Calculated properties

Compound & Case & Theory & Remark & Result \\
\hline
gas-phase reaction SiH3(NMe2) → SiH2(NMe2) + H & - & PBE0-D3(BJ) & - & ΔH$_{diss}$(298 K) of the bond 351.0 kJ/mol; entropy change of the reaction at 298 K and 1 bar 115 J/(mol K) \\
gas-phase reaction SiCl2(NMe2)2 → SiCl(NMe2)2 + Cl & - & r2SCAN-D4//PBE0-D3(BJ) & - & ΔH$_{diss}$(298 K) of the bond 464.3 kJ/mol \\
the gas-phase reaction ZrCl(NH2)3 → Zr(NH2)3 + Cl & - & r2SCAN-D4//PBE0-D3(BJ) & not checked against measurements & ΔH$_{diss}$(298 K) of the bond 507.0 kJ/mol \\
gas-phase reaction GaMe2(OH) → GaMe2 + OH & - & ωB97M-V//PBE0-D3(BJ) & not checked against measurements & ΔH$_{diss}$(298 K) of the bond 453.6 kJ/mol; Gibbs free energy of reaction at 298 K and 1 bar 410 kJ/mol; Gibbs free energy of reaction at 500 K and 1 bar 380 kJ/mol; Gibbs free energy of reaction at 700 K and 1 bar 350 kJ/mol \\
gas-phase reaction Pt(vtms)(CO)3 → Pt(vtms)(CO)2 + CO & vtms: vinyltrimethylsilane & ωB97M(2)//PBE0-D3(BJ) & not checked against measurements & ΔH$_{diss}$(298 K) of the bond 15.0 kJ/mol \\
gas-phase reaction Ba(Me-amd)2 → Ba(Me-amd) + Me-amd & Me-amd: N,N'-dimethylacetamidinato & CCSD(T)//PBE0-D3(BJ) & not checked against measurements; the program warned about an electronic state & ΔH$_{diss}$(298 K) of the bond 392.0 kJ/mol \\
the gas-phase reaction InCl2(iPr-amd) → InCl2 + iPr-amd & iPr-amd: N,N'-diisopropylacetamidinato & PBE0-D3(BJ) & not checked against measurements & ΔH$_{diss}$(298 K) of the bond 339.8 kJ/mol; entropy change of the reaction at 298 K and 1 bar 198 J/(mol K) \\
the gas-phase reaction Mn(guan)2 → Mn(guan) + guan & guan: N,N'-diisopropyl-2-dimethylamidoguanidinato & r2SCAN-D4//PBE0-D3(BJ) & not checked against measurements & ΔH$_{diss}$(298 K) of the bond 361.1 kJ/mol \\